HSE06 ΔSCF on r2SCAN+rVV10 geometries predicts that a C atom (in C6H17HfN3; bonded to 3 H and N; 4.6 Å above the adsorbate-free surface's top heavy atom; one of 3 alike) of reacted Hf(NMe2)4 (split into C6H17HfN3 (on N and Si), H (on N) and C2H6N (on Si)) on pristine (10-10) facet of β-phase Si3N4 (coverage 0.76 per nm²) (remark: not checked against measurements; other products may be lower) has a core-level C 1s binding-energy shift relative to C bonded to 3 H and N in gaseous Hf(NMe2)4, a mean over 8 such atoms of 1.50 eV. r2SCAN with a full core hole predicts that an O atom (of a hydroxyl; neighbours Ga at 1.94 Å (which has 4 O), Zn at 2.19 Å (5 O), Zn at 2.31 Å (4 O); H at 0.973 Å; 0.97 Å from the defect) at interstitial H (charge +1; as a hydroxyl; nearest metals Zn at 2.4 Å, Ga at 2.5 Å, In at 2.7 Å, Zn at 2.8 Å and Ga at 3.1 Å) in amorphous In-Ga-Zn oxide (In:Ga:Zn = 2:1:1) (1 eV broadening, energy scale calibrated to ZnO's measured peak) (remark: not checked against measurements; a learned potential made the glass) has a cross-section at the top of the only O K-edge NEXAFS peak of 1.93 Mb. HSE06 on r2SCAN geometries predicts that an O atom (bonded to 1 In and 3 Zn; 2.96 Å from the defect) at two interstitial H from a split H2 (charge 0; as one H on metal and a hydroxyl; the metals nearest to either H are Zn at 1.6 Å, In at 2.7 Å, In at 2.8 Å, Zn at 2.8 Å and In at 3.1 Å) in amorphous 2:1:2 indium-gallium-zinc oxide (remark: such values missed their lab check; a learned potential made the glass; the sign means little, as η is near 1) has a ¹⁷O QCC (C_Q) of -3.49 MHz. PBE0-D3(BJ)//ωB97X-D3(BJ) gives the gas-phase dissociation Mn(EtCp)(OH) → Mn(EtCp) + OH (remark: not checked against measurements) a bond dissociation energy D_0 of 4.06 eV. HSE predicts that C on B's site next to C on N's site in h-BN in P63/mmc (at the measured lattice, charge -1, spin 1/2, about C2v symmetry, nucleus: C with 1 C at 1.40 Å and 2 N at 1.41 to 1.42 Å, part of the defect and with the most spin) has a smallest-magnitude principal component of the carbon-13 HFC tensor of 11.6 MHz, a principal ¹³C hyperfine coupling constant of intermediate magnitude of 11.8 MHz, a largest-magnitude principal value of the ¹³C hyperfine tensor of 168 MHz and a core contribution to A_iso(¹³C) of -63.6 MHz. r²SCAN gives a Ga atom (bonded to 5 O at 1.88 to 2.03 Å) in In-Ga-O in the amorphous phase (In:Ga at. ratio 1:5) (defect-free, quenched sample 3) (remark: such values missed their lab check; a learned potential made the glass) a C_Q(⁷¹Ga) of 10.0 MHz and an EFG asymmetry parameter η of 0.40. PBEsol ΔSCF on r2SCAN+rVV10 geometries predicts that a Ga atom (in C2H6Ga; bonded to 2 C, and to 2 O of the surface) of the adsorbed product of the step GaMe3 → GaMe2* + Me* on clean (10-10) surface of wurtzite ZnO (coverage 0.75 per nm²) (remark: its lab check passed, but had no case like this; its calibration, in a metal, may not carry over; the product may have lower forms) has a BE(Ga 2p3/2) relative to E_vac of the surface prior to adsorption (single-line experimental calibration) of 1122.16 eV. transition-state theory with Eckart tunneling on PW6B95-D3(BJ)//ωB97X-D3(BJ) predicts that Pt(CH3)2(cod) + N2H4 → Pt(CH3)2(NH2)2(cod) (gas phase, oxidative addition) (cod: 1,5-cyclooctadiene) (remark: the same calculation in ωB97M-V missed its lab check on rates; spin-contaminated; may be far slower at low pressure) has a log₁₀[k_∞(100 °C)/(cm³ molec⁻¹ s⁻¹)] of -50.9, a log₁₀[k_∞(200 °C)/(cm³ molec⁻¹ s⁻¹)] of -43.1, a log₁₀[k_∞(300 °C)/(cm³ molec⁻¹ s⁻¹)] of -38.0 and a log₁₀[k_∞(400 °C)/(cm³ molec⁻¹ s⁻¹)] of -34.3. r²SCAN gives an O atom (bonded to 4 In; 2.87 Å from the defect) at an O vacancy (charge +2; the missing O was bonded to 3 In; nearest metals In at 2.3 Å, In at 2.5 Å, In at 2.8 Å, In at 3.2 Å and In at 3.2 Å) in In-Zn-O in the amorphous phase (In:Zn at. ratio 5:1) (remark: such values missed their lab check; a learned potential made the glass) a ¹⁷O QCC (C_Q) of 2.26 MHz and an EFG asymmetry parameter η of 0.46. HSE predicts that P(Si)–P(Si) in zircon (ZrSiO4) (charge +1, spin 1/2, about Cs symmetry, nucleus: O with 1 P at 1.52 Å and 2 Zr at 2.27 to 2.34 Å, 2.27 Å from the atom with the most spin) (remark: this charge is never the stable one) has a p contribution to the site's PAW-sphere spin magnetisation of -0.001 electrons. r²SCAN gives P on C's site next to vanadium (V, which isn't a vacancy) on Si's site in 4H-SiC in P63mc (4H polytype, charge +1, Cs but nearly C3v symmetry, atom: the defect's P, with 3 Si and 1 V as neighbours) an on-site force constant along the stiffest axis (all other atoms fixed) of 23.3 eV/Å², an on-site force constant along the intermediate principal axis (all other atoms fixed) of 22.9 eV/Å² and a minimum principal value of the onsite force-constant tensor Φ_ii (all other atoms clamped) of 21.5 eV/Å². a collision-limit estimate on ωB97M(2)//PBE0-D3(BJ) gives the gas-phase reaction AlMeCl2(PH3) → AlMeCl2 + PH3 (remark: not checked against measurements) a log10(k∞,max/s⁻¹) at 200 °C of 11.1, a log10(k∞,max/s⁻¹) at 300 °C of 12.2 and a log10(k∞,max/s⁻¹) at 400 °C of 13.0. harmonic transition-state theory on r2SCAN+rVV10//rev-vdW-DF2 gives the reaction cyclo[C(CC)CCCHCH]* → CHCHC(CC)CC* on Al/Ru-terminated RuAl(110) (remark: the same calculation in rev-vdW-DF2 missed its lab check on barriers; the slab's lower magnetic state isn't used) a lg(k_fwd/s⁻¹) at 200 °C of -3.4, a lg(k_fwd/s⁻¹) at 300 °C of -0.5, a lg(k_fwd/s⁻¹) at 400 °C of 1.6 and a common logarithm of the rate constant of the back reaction in s⁻¹ at 300 °C of 5.3. r²SCAN predicts that GaP (F-43m) with O on 6.25% of the P sites (1.5×10²¹ cm⁻³) (periodic array of neutral dopants, at the undoped r2SCAN lattice, no spin-orbit coupling) (remark: not checked against measurements; one dopant per cell can't show mixed charge states) has a number of itinerant carriers in the host bands per dopant of 0.00. collision-limit rate theory on CCSD(T)//ωB97X-D3(BJ) gives the reaction of AlH2F with H2 to form AlH3 and HF in the gas phase (remark: the same calculation in ωB97M-V missed its lab check on rates; no saddle was found, and the real rate may be far lower) a log10 rate constant (upper bound, cm3 molecule-1 s-1, 100 °C, high-P limit) of -33.7, a log10 rate constant (upper bound, cm3 molecule-1 s-1, 200 °C, high-P limit) of -28.4, a log10 rate constant (upper bound, cm3 molecule-1 s-1, 300 °C, high-P limit) of -24.9 and a log10 rate constant (upper bound, cm3 molecule-1 s-1, 400 °C, high-P limit) of -22.5. RPBE on r2SCAN geometries gives Rh diffusion by exchange with a vacancy in NbC in #225 (on C's site, paired with a vacancy of C) (remark: the same calculation in r2SCAN missed its lab check; the ideal crystal is unstable in this method) a diffusion activation energy at constant vacancy concentration of 2.51 eV. harmonic transition-state theory on r2SCAN+rVV10//rev-vdW-DF2 gives MoOBr* scission to MoBr* + O* on Si-terminated Mo3Si (110) precovered by 8.9 O nm⁻² (1.35 nm² cell) (remark: the same calculation in rev-vdW-DF2 missed its lab check on clean surfaces' barriers; the surface itself rearranges; the layer rearranges into a lower form than its reference; the layer has a lower arrangement that the search missed; the layer rearranges into a higher form than its reference, and a lower one may exist) a log₁₀(k_−1/s⁻¹), reverse step, per site with θ = 1 for each reacting adsorbate, T = 300 °C of 7.7. r2SCAN ΔSCF on r2SCAN+rVV10 geometries gives a C atom (bonded to H, O and 2 C; one of 4 alike) of intact adsorbed Hf(OiPr)4 on a-SiO2 with OH coverage of 4.1 nm⁻² (coverage 0.34 per nm²) (remark: not checked against measurements; one small patch, and a learned potential made the glass; the surface is metastable, as it has a lower form; at best metastable, as a reacted form is lower) a core-level C 1s binding-energy shift (relative to C bonded to H, O and 2 C in gaseous Hf(OiPr)4) of -0.23 eV, an initial-state part of the C 1s shift (relative to C bonded to H, O and 2 C in gaseous Hf(OiPr)4) of 0.28 eV and a final-state (screening) part of the C 1s shift (relative to C bonded to H, O and 2 C in gaseous Hf(OiPr)4) of -0.51 eV. ωB97M-V//r2SCAN+rVV10 gives the ligand transfer F* + Sn(acac)2 → acac* + SnF(acac), which hands acac to a top Hf atom (originally bonded to 5 F and 3 O) on F-terminated m-HfO2(-111) (18.3 F nm⁻²) (1.31 nm² cell) (remark: not checked against measurements; the starting site has a lower form; the surface is metastable, as it has a lower form) an energy of the lowest-energy bound state located relative to the separated reactants of -2.94 eV and a ΔE (most strongly bound state found → separated products) of 2.12 eV. B2GP-PLYP-D3(BJ)//ωB97X-D3(BJ) predicts that the gas-phase dissociative ionization e⁻ + LaCp2(SH) → LaCp2⁺ + SH + 2 e⁻ (remark: not checked against measurements) has a thermodynamic energy threshold E_thr at 0 K of 8.71 eV. RPBE//rev-vdW-DF2 predicts that CH3CH2CH_ads on iridium (100) (remark: the same calculation in rev-vdW-DF2 missed its lab check) has a ΔE_form (ref. CH4(g) and H2(g)) of 2.34 eV. r2SCAN+rVV10 predicts that antipolar o-Hf0.5Zr0.5O2 (Pbca) doped with 6.25 cat.% Sc and with Cl on 3.12% of the anion sites (stress-free, one quasi-random Hf15Zr15Sc2O62Cl2 cell) (remark: not checked against measurements) has a theoretical E_gap (counting any defect levels) of 4.37 eV. G0W0@ωB97X-D3(BJ)//ωB97X-D3(BJ) predicts that gaseous Co(tBu-dad) (name: (1,4-di-tert-butyl-1,4-diazabutadiene)cobalt) (remark: not checked against measurements; a ground state's spin is unsure) has an IE of occupied level 19, numbered from the top with degenerate levels merged of 12.1 eV, an IE of occupied level 20, numbered from the top with degenerate levels merged of 12.5 eV, an IE of occupied level 21, numbered from the top with degenerate levels merged of 12.8 eV, an IE of occupied level 22, numbered from the top with degenerate levels merged of 12.9 eV, an IE of occupied level 23, numbered from the top with degenerate levels merged of 13.0 eV and an IE of occupied level 24, numbered from the top with degenerate levels merged of 13.8 eV. r2SCAN+rVV10 predicts that the reaction Si-H* + SiH2(NHtBu)2 → Si-NHtBu* + SiH3(NHtBu) (ligand's swap with surface hydrogen) on 2×1-reconstructed Si(100) surface with each dimer atom capped by a single hydrogen atom (1.18 nm² cell) has a newly formed Si–N bond distance in the final state of 1.73 Å.